Computed values

| Compound | Symmetry | System | Method | Result |
|---|---|---|---|---|
| MnP-type PdGe | Pnma | arsenic dissolved at low concentration | DFT (r2SCAN) | heat of solution of As 0.17 eV; heat of solution of As at saturation 0.33 eV; change of volume by one atom of As 1.5 Å³; excess of the heat at saturation over that from the element 0.15 eV |
| orthorhombic Ir2Si | Pnma | arsenic dissolved at low concentration | DFT (r2SCAN) | heat of solution of As 0.33 eV; heat of solution of As at saturation 1.16 eV; change of volume by one atom of As 3.2 Å³ |
| CrB-type YGe | Cmcm | dilute As solute | DFT (r2SCAN) | heat of solution of As -1.34 eV; heat of solution of As at saturation 1.07 eV; change of volume by one atom of As 0.6 Å³ |
| triclinic Ni7PdSi8 | P-1 | arsenic dissolved at low concentration | DFT (r2SCAN) | heat of solution of As 0.59 eV; heat of solution of As at saturation 0.73 eV; change of volume by one atom of As 3.5 Å³; excess of the heat at saturation over that from the element 0.14 eV |
| Ti8CN7 | Fm-3m | dilute As solute | DFT (r2SCAN) | heat of solution of As 2.98 eV; heat of solution of As at saturation 4.13 eV; change of volume by one atom of As 14.5 Å³ |
| monoclinic Zr2Mo2C3 | C2/m | arsenic dissolved at low concentration | DFT (r2SCAN) | heat of solution of As 1.98 eV; heat of solution of As at saturation 3.03 eV; change of volume by one atom of As 14.8 Å³ |
| MnCo3Si4 | R3 | dilute As solute | DFT (r2SCAN) | heat of solution of As 1.13 eV; heat of solution of As at saturation 1.57 eV; change of volume by one atom of As 3.6 Å³; excess of the heat at saturation over that from the element 0.43 eV |
| cubic Co7NiSi16 | Fm-3m | arsenic dissolved at low concentration | DFT (r2SCAN) | heat of solution of As 0.54 eV; heat of solution of As at saturation 0.68 eV; change of volume by one atom of As 3.1 Å³ |